First-principles data

KTlSe<sub>3</sub> (space group Cmc2<sub>1</sub>) | r²SCAN+rVV10 | n(K 3p) per atom summed over filled states: 6.0 | barycentre of the filled part of the K 3p band referenced to the valence band edge E<sub>v</sub>: -13.56 eV | n(Tl 6s) per atom summed over filled states: 1.9 | barycentre of the filled part of the Tl 6s band referenced to the valence band edge E<sub>v</sub>: -4.84 eV | n(Tl 6p) per atom summed over filled states: 1.0 | n(Se 4p) per atom summed over filled states: 4.4
YSc<sub>3</sub>Pd<sub>8</sub>Sn<sub>4</sub> (space group R-3m) | r2SCAN | n(Sn 5s) per atom summed over filled states: 1.3 | band center ε_5s − E<sub>F</sub> of occupied Sn states: -8.14 eV | n(Sn 5p) per atom summed over filled states: 3.0 | band center ε_5p − E<sub>F</sub> of occupied Sn states: -3.33 eV
Ca<sub>3</sub>Pt<sub>5</sub>Zn<sub>6</sub> (space group Pmmn) | r2SCAN | n(Pt 5d) per atom summed over filled states: 9.4 | band center ε_5d − E<sub>F</sub> of occupied Pt states: -3.21 eV | n(Zn 3d) per atom summed over filled states: 10 | band center ε_3d − E<sub>F</sub> of occupied Zn states: -7.36 eV
C<sub>16</sub>H<sub>15</sub>NO<sub>8</sub> (space group P-1) | r²SCAN+rVV10 | n(N 2p) per atom summed over filled states: 4.1 | barycentre of the filled part of the N 2p band referenced to the valence band edge E<sub>v</sub>: -5.62 eV
YAlTe<sub>2</sub> (space group Pm) | r²SCAN+rVV10 | n(Y 4d) per atom summed over filled states: 2.1 | barycentre of the filled part of the Y 4d band referenced to the valence band edge E<sub>v</sub>: -3.39 eV | n(Al 3p) per atom summed over filled states: 1.8 | n(Te 5s) per atom summed over filled states: 1.7 | barycentre of the filled part of the Te 5s band referenced to the valence band edge E<sub>v</sub>: -12.31 eV | n(Te 5p) per atom summed over filled states: 4.4
CoRh<sub>2</sub>Ir (space group I4/mmm) | r2SCAN | n(Co 3d) per atom summed over filled states: 7.6 | band center ε_3d − E<sub>F</sub> of occupied Co states: -2.79 eV | n(Rh 4d) per atom summed over filled states: 8.2 | band center ε_4d − E<sub>F</sub> of occupied Rh states: -3.21 eV | n(Ir 5d) per atom summed over filled states: 7.9 | band center ε_5d − E<sub>F</sub> of occupied Ir states: -3.54 eV
CsLiPaSe3 (space group Cmcm) | r²SCAN+rVV10 | n(Cs 5p) per atom summed over filled states: 6.0 | barycentre of the filled part of the Cs 5p band referenced to the valence band edge E<sub>v</sub>: -9.13 eV | n(Pa 6d) per atom summed over filled states: 2.4 | n(Pa 5f) per atom summed over filled states: 1.8 | barycentre of the filled part of the Pa 5f band referenced to the valence band edge E<sub>v</sub>: -1.01 eV | n(Se 4p) per atom summed over filled states: 4.7
MgV5O10 (space group P1) | r²SCAN+U | n(V 3d) per atom summed over filled states: 3.0 | barycentre of the filled part of the V 3d band referenced to the valence band edge E<sub>v</sub>: -3.61 eV | n(O 2p) per atom summed over filled states: 5.0 | barycentre of the filled part of the O 2p band referenced to the valence band edge E<sub>v</sub>: -4.65 eV